Simulation summary

Dy$_{3}$LaCo$_{2}$Al$_{6}$ [P6$_{3}$/mmc] by PBE (remark: 4f levels left out) => calculated lowest unoccupied minus highest occupied band energy on the Brillouin-zone sampling grid (can exceed the band gap, 0 if smaller than 0.1 eV) 0.00 eV
InAlP$_{2}$ [P3m1], uniaxial [1-100] strain of +1% by SevenNet-l3i5 (machine-learned potential) => strain energy E$_{s}$ 0.691 meV atom⁻¹, σ$_{uniaxial}$ (tensile > 0) 0.951 GPa